Q: What does HSE06 (partly with r2SCAN force constants) + T-matrix and Boltzmann transport give for a F-on-O substitution (F_O) in bixbyite diindium trioxide (Ia-3, cubic) (charge state +1, free-carrier scattering neglected) (remark: the same calculation in r2SCAN missed its lab check on dopants that give free carriers; the defect's scattering is probably a little low; the change in the bonds probably reaches beyond the atoms calculated)?
A: The defect density threshold for 10% suppression of κph at T = 300 K is 4.5e+20 cm⁻³.

Q: What does CCSD(T)//PBE0-D3(BJ) give for the gas-phase reaction Zn(NEt2)2 + HF → ZnF(NEt2) + HNEt2 (remark: not checked against measurements)?
A: The reaction enthalpy ΔHr at T = 298 K is -35.5 kJ/mol.

Q: What does PBEsol give for tetragonal (P42/nmc) Hf0.5Zr0.5O2 with La on 3.12% of the cation sites, Gd on 3.12% of the cation sites and compensating vacancies on 1.56% of the O sites (stress-free, one quasi-random Hf15Zr15LaGdO63 cell) (remark: the same calculation in r2SCAN+rVV10 missed its lab check; the tetragonal cell is distorted, and is tetragonal only on average; the cell is held, and may deform if free; linear only in small fields)?
A: The direction-averaged clamped-strain static permittivity is 36.6, the smallest eigenvalue of the static εr tensor at zero strain change is 22.8, the intermediate principal static κ at fixed strain is 39.7 and the largest principal static dielectric constant at fixed strain is 47.4.

Task: estimate the rev-vdW-DF2 result for interstitial H in the subsurface of Si-terminated NiSi2(111) (weakest-bound H at 9.8 atoms/nm² (5/cell), most stable site at 2.58–5.16 Å depth, others still adsorbed).
Answer: Δr_max of the host atoms (due to all H in the cell) 0.34 Å and E_strain of the host lattice (whole cell, due to all H atoms) 0.95 eV

Q: What does ωB97X-D3(BJ) give for the transition state for the gas-phase protolysis reaction SnCl4 + HCOOH → Sn(HCOO)Cl3 + HCl (on the singlet potential energy surface)?
A: The r(H–Cl) for the bond being formed is 1.34 Å and the Mayer bond order of the incipient H···Cl bond is 0.83.

Task: estimate the B2GP-PLYP-D3(BJ)//ωB97X-D3(BJ) result for the gas-phase reaction e + SnHCl → SnCl + H⁺ + 2e (remark: not checked against measurements).
Answer: thermochemical threshold Eth(0 K) 16.00 eV

Task: estimate the PBEsol on r2SCAN+rVV10 geometries result for an unsupported 6-cation-layer Hf0.5Zr0.5O2 (-111) slab cleaved from the monoclinic P21/c phase (Hf and Zr in alternate planes, bare, doped with 2 Gd for Hf and 1 O vacancy per 44 Å² cell, dopants in the second cation layer) (remark: the same calculation in r2SCAN+rVV10 missed its lab check; includes a move of the O vacancy to the surface).
Answer: segregation energy relative to the film center (negative if favorable) -0.508 eV per Gd

Task: estimate the PBE0-D3(BJ)//ωB97X-D3(BJ) result for the ionizing electron–molecule collision e + Au(PH3) → PH3 + Au⁺ + 2e in the gas phase (remark: not checked against measurements).
Answer: thermochemical threshold Eth(0 K) 10.20 eV

Q: What does PBEsol give for the Σ51 (551)[1-10] symmetric tilt grain boundary in bcc Mo (remark: not checked against measurements)?
A: The work of separation, W_sep is 4.84 J m-2.

Task: estimate the r2SCAN+rVV10//rev-vdW-DF2 result for the reaction cyclo[CH2CH2CHCHCH]* → CpH* + H* on Si-terminated MnP-type RhSi(011) (axes b < a < c) (remark: not checked against measurements).
Answer: energy of reaction with all species adsorbed separately -0.06 eV

Task: estimate the r2SCAN+rVV10 result for one Ti atom on free-standing monolayer 1H-MoS2 with a vacancy of one Mo and all its six S neighbours (at the transition state for passing through) (remark: the top is a crossing of two electronic states).
Answer: out-of-plane distance from the center plane of the sheet 0.54 Å, QB(Ti) 1.13 e, Hirshfeld spin population of Ti, N↑ − N↓ 0.89 μB, M_tot 0 μB, d_min(Ti–Mo) 2.89 Å and sheet distortion energy (E_dist) 0.36 eV

Q: What does transition-state theory on r2SCAN+rVV10 (no better than guessing on published processes) give for the initial uptake of (cyclopentadienyl)tris(dimethylamido)hafnium after the inhibitor diethyl sulfide (100 Pa; a layer with a one-molecule gap in each cell wherever it stays) on bare copper(111) versus amorphous HfO2, OH coverage 6.7 nm⁻² (precursor partial pressure 10 Pa) (remark: this method missed its lab check on sticking probabilities; first steps on ideal surfaces, not a film's selectivity; one patch of a glass that a learned potential made; this approach missed its lab check on selectivity; uptake on Cu(111) is rough)?
A: The log10[uptake rate on Cu(111) / uptake rate on HfO2] at 150 °C is 0.0, the log10[uptake rate on Cu(111) / uptake rate on HfO2] at 250 °C is -4.6 and the log10[uptake rate on Cu(111) / uptake rate on HfO2] at 350 °C is -0.8.

Q: What does B2GP-PLYP-D3(BJ)//ωB97X-D3(BJ) give for the TaClBr⁺ + Cl + 2e⁻ channel in electron ionization of gaseous TaCl2Br (remark: not checked against measurements; a ground state's spin is unsure)?
A: The thermochemical threshold Eth(0 K) is 12.36 eV.

Q: What does PBEsol ΔSCF on HSE06 geometries give for a Si atom (bonded to 4 Si at 2.31 to 2.54 Å; 2.5 Å from the defect's centre; 1.6 Å into the Si from the interface) at interstitial H (charge -1; 0.6 Å into the amorphous SiO2 from the interface) in a stack of SiO2 on (111) silicon (remark: atoms' shifts narrowly missed their lab check; one small model of the interface; the frozen core made Si's shifts 12% too large in test molecules)?
A: The ΔEB(Si 2p) referenced to the mean EB inside the Si without the defect is -1.17 eV, the initial-state (IS) core-level shift ΔEIS of Si 2p, with the mean binding energy inside the defect-free silicon taken as zero is -1.19 eV and the contribution of final-state effects to ΔEB(Si 2p), measured from the mean EB inside the Si without the defect is 0.02 eV.

Task: estimate the harmonic transition-state theory on optB88-vdW//rev-vdW-DF2 result for the elementary step *ZnCl + *H → *Zn + *HCl over Co(0001) (remark: the same calculation in rev-vdW-DF2 missed its lab check on barriers; probably too high; only an estimate, as no saddle converged).
Answer: log10 of the site-normalized forward rate constant in s⁻¹ at unit coverages, 200 °C -4.0, log10 of the site-normalized forward rate constant in s⁻¹ at unit coverages, 300 °C -0.7, log10 of the site-normalized forward rate constant in s⁻¹ at unit coverages, 400 °C 1.7 and log10(k_rev/s⁻¹) at 300 °C, per site at unit coverages 11.2

Task: estimate the LDA result for tetragonal (P42/nmc) ZrO2 with Ca on 3.12% of the cation sites and compensating vacancies on 1.56% of the O sites (clamped to the polar phase's (001) plane at +1% biaxial strain, in its own lowest orientation, one quasi-random Zr31CaO63 cell) (remark: not checked against measurements).
Answer: pseudocubic lattice parameter, shortest axis 5.005 Å, middle pseudocubic lattice parameter 5.070 Å and largest pseudocubic lattice parameter 5.266 Å

Q: What does r2SCAN + transition-state theory with r2SCAN vibrations give for the Rh adatom on Rh-terminated Pnma Rh2Si(100) (bulk-truncated surface, most stable termination) (remark: this method missed its lab check on pure metals' adatoms)?
A: The log10 D of the defect itself, not weighted by its concentration, in cm²/s at 300 °C along [010] is -11.3, the log10 surface mass diffusivity δD [cm³/s], stoichiometric crystal, [010] direction, 100 °C is -30.5, the log10 surface mass diffusivity δD [cm³/s], stoichiometric crystal, [010] direction, 300 °C is -23.4 and the log10 surface mass diffusivity δD [cm³/s], stoichiometric crystal, [010] direction, 400 °C is -21.4.

Q: What does LAK on r2SCAN geometries give for an O atom (bonded to 4 In; 3.99 Å from the defect) at an O vacancy (charge +2; the missing O was bonded to 3 In and 1 Zn; nearest metals Zn at 2.1 Å, In at 2.2 Å, In at 2.8 Å, In at 2.9 Å and Ga at 3.1 Å) in amorphous In-Ga-Zn oxide (In:Ga:Zn = 2:1:1) (remark: such values missed their lab check; a learned potential made the glass; includes a lasting rearrangement of the glass)?
A: The ¹⁷O NMR quadrupolar coupling parameter C_Q is -1.07 MHz.

Q: What does HSE06 give for H at an interstitial site in amorphous In-Zn oxide (In:Zn = 5:1 at. ratio) (local coordination 3 In, mean of 4 sites) (remark: a learned potential made the glass; not checked against measurements; in r2SCAN it would probably ionise first at some sites; a larger cell would probably lower r2SCAN's barrier at some sites)?
A: The lowest barrier for a single H hop between metal atoms, charge state -1 is 0.87 eV.

Task: estimate the optB88-vdW//rev-vdW-DF2 result for SiFI2(a) → SiFI(a) + I(a) on NiSi(111)-Ni/Si (remark: not checked against measurements; the surface itself rearranges; an adsorbate has partly split).
Answer: energy of reaction with all species adsorbed separately -0.61 eV

Q: What does r2SCAN ΔSCF on r2SCAN+rVV10 geometries give for a surface Ag atom (bonded to 9 Ag; level with the surface's top heavy atom; one of 16 alike) of bare Ag(111)?
A: The Ag 3d5/2 core-level binding energy relative to EF (calibrated against one experimental peak) is 368.14 eV, the silver 3d5/2 core-electron binding energy shift (ΔCEBE) from the same level in the substrate is -0.18 eV, the initial-state part of BE(Ag 3d5/2) − BE(substrate Ag 3d5/2) is -0.29 eV and the final-state term of ΔEB(Ag 3d5/2) relative to the substrate peak is 0.11 eV.

Task: estimate the r2SCAN+rVV10 result for wurtzite AlN co-doped with Zn (8.33% of cation sites) and Zr (8.33% of cation sites) ((0001) growth plane, -2% biaxial strain, disorder represented by a single quasi-random Al40Zn4Zr4N48 supercell) (remark: the same calculation in HSE06 missed its lab check).
Answer: computed bandgap energy (counting any defect levels) 2.76 eV

Q: What does PBE0-D3(BJ)//ωB97X-D3(BJ) give for gaseous WCpH2 (name: (cyclopentadienyl)dihydridotungsten) (remark: not checked against measurements)?
A: The vertical electron detachment energy of the anion is 1.01 eV.

Task: estimate the binary-encounter-Bethe (BEB) theory on Hartree-Fock orbitals with an ωB97M-V threshold result for gaseous HfCp(NH2)3 (name: triamido(cyclopentadienyl)hafnium) (remark: not checked against measurements; Hartree-Fock's electronic state may differ from DFT's).
Answer: total ionisation cross section σ_ion for 10 eV electrons 0.415 Å², total ionisation cross section σ_ion for 12 eV electrons 1.77 Å², total ionisation cross section σ_ion for 15 eV electrons 3.99 Å², total ionisation cross section σ_ion for 20 eV electrons 8.68 Å², total ionisation cross section σ_ion for 30 eV electrons 15.5 Å² and total ionisation cross section σ_ion for 50 eV electrons 21.3 Å²

Task: estimate the HSE06+D3(BJ)//r2SCAN+rVV10 result for a 4-atom Ir cluster on the bare AlN(10-10) surface (putative global minimum, unreacted with the surface) (remark: the same calculation in r2SCAN+rVV10 missed its lab check; a larger cell may hold a lower, longer shape; the flat form isn't level).
Answer: cluster binding energy per atom vs. separated adatoms on the surface (positive = bound) 1.35 eV, cohesive energy per atom of the adsorbed cluster, including its bonding to the surface, vs. free atoms (positive = bound) 5.09 eV and E_2 + E_2 − EN (adsorbed clusters, N the total number of atoms) 1.81 eV

Q: What does r2SCAN give for a B–vacancy defect pair (B_Ga–V_Ga) in gallium mononitride (spin-polarized, total moment 1 μB at charge state -2 and 0 μB at charge state -3)?
A: The total mass-weighted distortion ΔQ (-2/-3) is 1.39 amu^½ Å and the max. atomic displacement, -2/-3 is 0.10 Å.

Q: What does PBEsol on HSE06 geometries give for an O–O defect pair (O_i–O_i) in monoclinic gallium sesquioxide (charge +1, spin 1/2, about C1 symmetry, nucleus: Ga with 6 O at 1.91 to 2.04 Å, 2.02 Å from the atom with the most spin) (remark: this charge is never the stable one)?
A: The e²qQ/h for ⁶⁹Ga is 11.0 MHz and the net spin within the atom's Voronoi cell is 0.001 electrons.

Q: What does HISS give for a Sr–H defect pair (Sr_Hf–H_i) in monoclinic hafnium(IV) oxide (spin-polarized, total moment 1 μB at charge state 0 and 0 μB at charge state -1) (remark: one charge is never the lowest (negative U); this method missed its lab check)?
A: The (1-/0) defect level above the top of the valence band is 1.40 eV and the (1-/0) defect level below the bottom of the conduction band is 5.18 eV.

Task: estimate the PBEsol on rescaled r2SCAN geometries result for a free-standing 1.25 nm diameter [110] nanowire of NbP (I41md) (36 atoms per repeat, as Nb18P18, 300 K, current along the wire) (remark: not checked against measurements; partly reconstructed from the ideal cut; functionals differ widely on its moments; its moments gain little, and may vanish with more k-points; the k-mesh may miscount a channel).
Answer: ballistic-limit conductance (chemical potential shift Δμ = -0.2 eV) 3.29 G₀, ballistic-limit conductance (chemical potential shift Δμ = -0.1 eV) 2.71 G₀, ballistic-limit conductance (chemical potential shift Δμ = +0.1 eV) 2.43 G₀ and ballistic-limit conductance (chemical potential shift Δμ = +0.2 eV) 3.47 G₀

Q: What does RPBE on rescaled rev-vdW-DF2 geometries give for B in place of one Ti atom 2.2 Å below the Ti(0001) surface (remark: the same calculation in rev-vdW-DF2 missed its lab check on pure metals; magnetic, but relaxed without spin)?
A: The B-on-Ti defect formation energy E_f (chemical potentials: gas-phase BH3 − 3/2 H2 for B, elemental solid for Ti) is -0.48 eV and the E_segr from a like site at 4.5 Å depth to this site (negative if exothermic) is -0.33 eV.

Q: What does ωB97M-V/SMD//B3LYP-D4 give for the first intermediate in the aqueous cleavage of the In-As bond of In(OH)2(H2O)-AsH2 (a cluster model of InAs) by water (helped by NH3) (3 further explicit waters, etchant at 1 mol/L, a path on which the metal first binds the new group; at this point: with the bond whole and a new group other than water on the metal)?
A: The In-As WBO (bond to leaving group) is 0.96, the intrinsic atomic orbital (IAO) charge on the In center is 1.31 e, the partial charge on the leaving arsenic from intrinsic atomic orbital analysis is -0.15 e and the In-N WBO (newly formed bond) is 0.36.

Task: estimate the r2SCAN ΔSCF result for an O atom (bonded to 2 Ti at 1.85 to 2.08 Å and 1 Hf at 2.06 Å; 2.4 Å from the defect's centre; 1.5 Å outside the electrode's outer plane) at interstitial F (2.5 Å into the amorphous HfO2 from the electrode's outer plane) in a stack of amorphous HfO2 between TiN(001) electrodes with 5.2 more O per nm² (remark: atoms' shifts narrowly missed their lab check; one small model of the interface; the stack has a lower, rebuilt form; includes a wider rearrangement of the stack; atoms move off their sites).
Answer: O 1s chemical shift relative to the same atom in the absence of the defect -0.74 eV